DFT results

Compound; Space group; System; Method; Remark; Result; experiment
InGa3Se4; Cm; sheet, 1 layer; HSE06@PBE; -; theoretical minimum vertical band gap 2.688 eV; -
orthorhombic CsBaI₃ (cesium barium iodide); #62; (010) surface plane, 7.9 Å film; r²SCAN; -; IP 5.74 eV; -
Hg2SSe; P3m1; Sb substituting for Se (site 2 of 3), 1 in 9; GGA-PBE; -; "lattice constant a 4.341 Å; lattice parameter c 21.47 Å; average bond length at the dopant site (4 nearest neighbors) 2.750 Å; lattice volume change on a per-atom basis 0.977 %"; -
GeSiO4; Cmmm; B substituting for Si, 1 in 8; GGA-PBEsol; doubtful: it includes the strain energy of another functional's geometry; substitutional energy 5.45 eV; -
BiSbSeTe2; Pm; sheet, 1 layer; r2SCAN+D3(BJ); -; "mean nearest-neighbour (NN) spacing 2.916 Å; vertical height h between the lowest and highest atoms 7.569 Å; lattice constant a 4.238 Å; lattice parameter b 7.331 Å"; -
4H-SnS₂; -; 2D slab, 1 layer; DFT-LDA; -; IP 6.88 eV; SnS2 (P-3m1): ionisation energy = 6.54 eV
monoclinic TaNbS₂Se₂; #12; 2D slab, 2 layers; PBE+D3(BJ); -; cleaving energy 0.54 J/m2; -
RbBSe3; P21/c; (001) surface, 11.9 Å film; r²SCAN; -; IP 4.92 eV; -
tetragonal Fe-Co-Pt compound FeCo₂Pt₃; #123; (110) surface plane, 7.5 Å film; EAM (force field); -; surface energy per unit area 2.60 J/m2; -
In2Ga2P3As; Amm2; -; GW (G₀W₀@PBEsol); -; theoretical bandgap energy 1.16 eV; -
orthorhombic Ru-Pt compound Ru₅Pt; #59; (010) surface plane, 19.3 Å film; r²SCAN; -; surface energy per unit area 3.14 J/m2; -
o-HfO₂; #29; (100) surface plane, 7.9 Å film; r²SCAN; -; IP 7.42 eV; -
RbW2O6; Fd-3m; -; GGA-PBE; -; N(E) within ~0.4 eV of EF 0.502 states/eV per atom; -
Co2Pd3PtNi2; Amm2; -; PET-OMat-S (machine-learned potential); -; "Voigt–Reuss–Hill shear modulus 80.17 GPa; E_VRH 206.1 GPa; Γ-point frequency of the computational cell's topmost phonon branch 243.2 cm^-1; mixing enthalpy with respect to Cmmm CoPt₂Ni and Cmmm CoPd₂Ni -6.270 meV atom⁻¹; ν_VRH 0.286; longitudinal wave speed cL in a polycrystal 4.770 km/s"; -
beta-GaAlO3; C2/m; Mg substituting for Ga, 16.7% Mg; PW91; doubtful; "total magnetic moment per cell 0.000 μ_B; largest on-site spin moment 0.000 μ_B"; -
NiSnSb2; R3m; (11-20) surface, 6.3 Å film; r²SCAN; doubtful: it includes the strain energy of another functional's geometry; surface energy per unit area 0.38 J/m2; -
Li₂GaPTe; -; thin film exposing the (110) face, about 10 Å thick (on the ordered crystal's own axes); r²SCAN; -; work function φ 4.62 eV; -
orthorhombic MgCdZn₂O₄ (magnesium cadmium zinc oxide); #38; (010) surface plane, 11.8 Å film; DFT-LDA; doubtful: it includes the strain energy of another functional's geometry; surface energy per unit area 2.63 J/m2; -
α-TiCl₃; -; 2D slab, 1 layer; HSE; -; theoretical bandgap energy 2.64 eV; -
LaErO3; P3m1; -; MACE-MPA-0 (machine-learned potential); -; wavenumber of the lowest-lying optical phonon at the Brillouin zone centre (negative if imaginary) 89.00 cm^-1; -
monoclinic Cd₃Zn₂S₂Se₃; #8; (010) surface plane, 4.2 Å film; GGA-PBEsol; -; IP 6.02 eV; -
cubic Cs₂SnI₆ (cesium tin iodide); #225; (111) surface plane, 20.9 Å film; PET-OMat-S (machine-learned potential); -; surface energy per unit area 0.03 J/m2; -
rhombohedral SnP₂S₆; #146; 2D slab, 1 layer; DFT-LDA; -; electron affinity 5.17 eV; -
tetragonal K₃PtO₂ (potassium platinum oxide); #136; (100) surface plane, 9.4 Å film; rev-vdW-DF2; -; N(E) within ~0.2 eV of EF 1.452 states/eV per atom; -